Calculated properties

HfTiGe4 in Amm2 by PBEsol (remark: without LO-TO splitting) => highest-frequency Γ mode without LO–TO splitting 261 cm^-1
dhcp Pd, +1.6% axial strain along [11-20] at fixed cross-section by MACE-MPA-0 (machine-learned potential) (remark: without LO-TO splitting) => highest-frequency Γ mode without LO–TO splitting 194 cm^-1
NiSiSr in P4/nmm by PBEsol (remark: without LO-TO splitting) => highest-frequency Γ mode without LO–TO splitting 359 cm^-1
AgAuBa2Sb2 in Pc, uniaxially strained by +0.5% along [100] by r2SCAN (remark: without LO-TO splitting) => highest-frequency Γ mode without LO–TO splitting 157 cm^-1